clean p(2×2)-reconstructed Si0.5Ge0.5(100) surface with asymmetric dimers, Ru atom (in O3Ru; bonded to 3 O, and to Si and 2 Ge of the surface) of reacted RuO4 (split into ORu (on Ge and Si), 2 × O (on Ge and Si) and O (on Si)), surface concentration Γ = 0.82 nm⁻² | r2SCAN ΔSCF on r2SCAN+rVV10 geometries (remark: its lab check passed, but had no case like this; one random arrangement of the alloy; its calibration, in a metal, may not carry over; other products may be lower; less sure for a transition metal in a compound) | BE(Ru 3d5/2) relative to E_vac of the surface prior to adsorption (single-line experimental calibration): 284.61 eV
Ru(0001)-(2×2) with 0.25 ML of O in hcp sites, surface Ru atom (bonded to 9 Ru, and to Cl of the adsorbate; 1.2 Å below the adsorbate-free surface's top heavy atom) beside intact adsorbed GaCl3, surface concentration Γ = 0.99 nm⁻² | PBEsol ΔSCF on r2SCAN+rVV10 geometries (remark: its lab check passed, but had no case like this; at best metastable, as a reacted form is lower) | Ru 3d5/2 core-level binding energy (CLBE, Fermi-level reference, aligned to one measured peak): 279.71 eV | XPS chemical shift of Ru 3d5/2 from the substrate component: -0.28 eV